Simulation summary

When antifluorite Rb2O in Fm-3m is calculated with HSE06, the calculated Eg is 2.64 eV.
When Mn2GeSe4 in I-42m (-2.4% strain applied along the [001] axis) is calculated with HSE12s, the net magnetic moment μ is 0.00 μB per atom.
When Ni3CoFe in Imm2 is calculated with PET-OMat-S (machine-learned potential) (remark: without LO-TO splitting), the highest Γ-point phonon frequency is 268 cm^-1.
We ran HSE06 on InAcOSe2 in P4/nmm and found that its calculated direct gap Eg,dir is 1.930 eV and its directionally averaged hole effective mass (harmonic mean) is 0.503 m_0.
We ran PBEsol on Ga2ZnTi in P4/mmm and found that its c13 is 67.61 GPa, its c33 is 223.7 GPa, its c44 is 71.15 GPa, its νH is 0.236, its speed of sound (longitudinal, polycrystalline) is 5.507 km s⁻¹ and its transverse acoustic velocity vT in polycrystalline form is 3.236 km s⁻¹.
We ran LDA on monteponite (CdO) and found that its density of states N(E) averaged over approximately EF ± 0.2 eV is 0.212 states/eV per atom, its average vF is 2.344 10⁵ m/s, its G_Hill is 51.37 GPa, its E_Hill is 139.6 GPa, its c11 is 240.6 GPa and its c12 is 126.7 GPa.
When PNbO4 in C2/c is calculated with PBEsol, the n(193 nm) is 1.851, the extinction coefficient κ (λ = 193 nm) is 1.621 and the long-wavelength index of refraction (isotropic average) is 2.349.
We ran HSE06 on AgNi2Pd4Co in P4mm and found that its density of states N(E) averaged over approximately EF ± 0.2 eV is 0.386 states/eV per atom, its spin polarization ratio near the Fermi energy is -48.08 % and its largest local magnetic moment (spin contribution) is 2.443 Bohr magnetons.
We ran PBEsol on BiSn2Sr2 in Cmmm and found that its density of states N(E) averaged over approximately EF ± 0.2 eV is 0.369 states/eV per atom.
When Sn3In2Pd3 in R-3m is calculated with MACE-MPA-0 (machine-learned potential), the c44 is 31.88 GPa, the νH is 0.383, the speed of sound (longitudinal, polycrystalline) is 3.238 km s⁻¹, the transverse acoustic velocity vT in polycrystalline form is 1.411 km s⁻¹ and the Debye temperature derived from elastic moduli is 171.6 K.
When Au2Cs4AsP in Amm2 is calculated with HSE06, the calculated Eg is 1.45 eV.
We ran r²SCAN0 on SiH4 in C2/c and found that its calculated Eg is 8.59 eV.
When Al4SnSiTe2 in I-4 is calculated with r2SCAN, the directionally averaged hole effective mass (harmonic mean) is 0.244 m_0.
When FeNbGe2 in Pmmn (spins 90° spiral) is calculated with PBEsol (remark: doubtful), the energy referenced to the calculation started from parallel spins is 98.62 meV per Fe atom.
When Np2KS6 in Immm is calculated with PBEsol+SOC, the net magnetic moment μ is 0.69 μB per atom.
When SnPtS4 in I41md (on the lattice of TiPtS4) is calculated with r2SCAN, the density of states N(E) averaged over approximately EF ± 0.4 eV is 0.376 states/eV per atom.
When Sr3BaO8 in Fmmm (-3% strain applied along the [001] axis) is calculated with GW (G₀W₀@r²SCAN), the calculated Eg is 5.06 eV.
We ran MACE-MPA-0 (machine-learned potential) on CrV6Ge in Pm-3 and found that its G_Hill is 71.06 GPa, its E_Hill is 183.1 GPa, its c11 is 260.2 GPa, its c12 is 85.89 GPa, its c44 is 61.97 GPa and its νH is 0.288.
We ran PBEsol on K2SiAsP in Ima2 (-1.6% strain applied along the [001] axis) and found that its strain energy Es is 0.753 meV atom⁻¹ and its axial stress under uniaxial loading (tensile positive) is -0.531 GPa.
When Pt4ScBa3 in P4/mmm is calculated with PBEsol, the volume per atom is 23.8 Å³ per atom.
We ran HSE12s on MnTaSe5 in P21/m (remark: not the ground state) and found that its net magnetic moment μ is 0.54 μB per atom.
We ran PBEsol on Al3PtRu2 in Cmmm and found that its formation energy is -0.86 eV atom⁻¹.
We ran PBEsol on Cd2Ca3As4 in C2/m and found that its formation energy is -0.80 eV atom⁻¹.
We ran PBEsol on ZnNi9Sb2 in P4/mmm and found that its calculated Eg is 0.00 eV.